Simulation summary

Task: estimate the GW (G0W0@PBE) result for BaPbZr2O6 (Pmm2).
Answer: calculated direct gap E_g,dir 4.827 eV